TaZn₈(100) slab (No. 139), 16.3 Å slab / PBEsol / work function φ: 4.3 eV
Ba₃SnCl₂, (010) surface slab, thickness ≈ 10 Å, indices referred to the ordered cell / r2SCAN / work function φ: 2.2 eV
CaPd₂InGa, (100) surface slab, about 9 Å thick, orientation given in the ordered crystal's axes, with silicon in place of the outermost gallium / rev-vdW-DF2 / work function φ: 4.0 eV
Pt₅In, (010) surface slab, roughly 12 Å in thickness, outermost Pt sites occupied by Ag / HSE06 (remark: doubtful) / work function φ: 4.0 eV
LaZnSi(112̄0) slab (No. 194), 8.3 Å slab / HSE12s / work function φ: 3.4 eV
Mn₅Ir(101̄0) slab (No. 189), 7.6 Å slab / PBEsol / work function φ: 4.4 eV
Ir (iridium) (No. 194), (0001) facet, 15.5 Å slab / HSE06 / work function φ: 5.8 eV; vs measured: Ir (fcc, Fm-3m): work function 5.27 eV
MgIn2P2 (P63/mmc), (10-10) surface, 10.2 Å film / PBEsol / work function φ: 4.9 eV